DFT results

- NaBrO3 (space group P2_13): r²SCAN+D3 static relative permittivity 5.8; vs observed: static permittivity = 5.7 (298 K, constant stress, at 1 kHz)
- dolomite (CaMgC2O6): HSEsol static relative permittivity 7.3; vs observed: static permittivity = 8 (dolomite)
- Ti2Nd2O7 (space group P2_1): PBE+D3 static relative permittivity 38.7; vs observed: static permittivity = 36 (ceramic, microwave)
- β-GaLiO2: HSEsol static relative permittivity 6.5; vs observed: static permittivity = 8.5 (for longitudinal-wave transducer element)
- ZB GaAs: PBE0 static relative permittivity 12.6; vs observed: static permittivity = 13.1 (300 K)
- AlNa3F6 (space group P2_1/c): PBE0 static relative permittivity 6.8; vs observed: static permittivity = 6 (bulk value)
- scheelite WSrO4 (space group I4_1/a): r2SCAN static relative permittivity 8.7; vs observed: static permittivity = 8.1 (scheelite, ceramic, at microwave frequency)
- B1 NaCl: PBEsol static relative permittivity 6.0; vs observed: static permittivity = 5.9 (halite, 100 Hz to 10 MHz)